Computed values

| compound | space group | method | remark | energy of mixing from PdCoO2 and PdCuO2 in the R-3m structure [meV/atom] |
|---|---|---|---|---|
| CuCoPd2O4 | P2/m | PBEsol | doubtful | 0.174 |